Computed values

NaAlAsH [P63mc, No. 186], -1% uniaxial strain along [11-20] | HSE06 | calculated direct gap E_g,dir 3.415 eV
MgLa2SiO6 [I4/m, No. 87] | r2SCAN+D3(BJ)-ATM | hole eff. mass (directional harmonic avg.) 1.530 m₀
InAlBAs3 [Cm] | r2SCAN | E_form -0.21 eV atom⁻¹
Sc3In2AlN6 [Amm2, No. 38] | r2SCAN | conduction-band effective mass 0.37 m₀
LaTeF [P-6m2, No. 187] | LDA | single-crystal elastic constant C13 43.89 GPa | single-crystal elastic constant C33 132.4 GPa | single-crystal elastic constant C44 46.45 GPa | Poisson's ratio (Voigt–Reuss–Hill average) 0.274 | longitudinal wave velocity of the polycrystalline aggregate 4.529 km s⁻¹ | transverse elastic wave velocity in the polycrystal 2.527 km s⁻¹
Al3B2P3As2 [R3m, No. 160], -1.5% biaxial strain in the (0001) plane | r2SCAN | wavenumber of the lowest-lying optical phonon at the Brillouin zone centre (negative if imaginary) 68.49 cm⁻¹
CdHg3Zn4Te8 [P3m1, No. 156] | Stillinger-Weber (force field) | single-crystal elastic constant C44 14.65 GPa | Poisson's ratio (Voigt–Reuss–Hill average) 0.334 | longitudinal wave velocity of the polycrystalline aggregate 3.285 km s⁻¹ | transverse elastic wave velocity in the polycrystal 1.642 km s⁻¹ | Debye temperature from elastic constants 174.7 K
Ba2ZnIn3 [Cm, No. 8] | PET-MAD-S 1.6 (machine-learned potential) | G_Hill 23.14 GPa | Hill-averaged Young's modulus 55.84 GPa | Poisson's ratio (Voigt–Reuss–Hill average) 0.206 | longitudinal wave velocity of the polycrystalline aggregate 3.175 km s⁻¹ | transverse elastic wave velocity in the polycrystal 1.931 km s⁻¹ | Debye temperature from elastic constants 203.2 K
CrB3 [R-3m, No. 166], on the lattice of ReB3 | r2SCAN | wavenumber of the lowest-lying optical phonon at the Brillouin zone centre (negative if imaginary) 175.2 cm⁻¹
LiCaBN2 [I-4m2] | PET-OMAD-S (machine-learned potential) | G_Hill 12.81 GPa | Hill-averaged Young's modulus 35.93 GPa | single-crystal elastic constant C11 75.48 GPa | single-crystal elastic constant C12 61.37 GPa | single-crystal elastic constant C13 44.92 GPa | single-crystal elastic constant C33 97.52 GPa
FrK4Br5 [Immm] | r2SCAN | volume per atom 39.6 Å³ per atom
BaSrMgAs2 [Cmc21] | r2SCAN | volume per atom 30.6 Å³ per atom
InAl2P3 [Imm2], at 3 GPa | PBEsol+D3(BJ) | calculated electronic band gap 1.39 eV
BaSnO3 [R-3] | HSE06 | calculated electronic band gap 4.41 eV; vs experimental value: BaSnO3 (perovskite, Pm-3m): band gap 3.2 eV
Zr4BN3 [Pm-3m] | r2SCAN | wavenumber of the lowest-lying optical phonon at the Brillouin zone centre (negative if imaginary) 202.5 cm⁻¹
Cu2CdSiSe2Te2 [C2, No. 5] | LDA | hole eff. mass (directional harmonic avg.) 0.136 m₀ | highest Γ-point phonon frequency of the simulation cell 384.9 cm⁻¹